Calculations on Ru2FePb [Fm-3m] with DFT-PBE yield an average vF of 3.820 10⁵ m/s, a VRH shear modulus G of 69.24 GPa, a Hill-averaged Young's modulus of 184.6 GPa, a stiffness matrix element C11 of 254.6 GPa, a stiffness matrix element C12 of 148.6 GPa and a stiffness matrix element C44 of 82.82 GPa.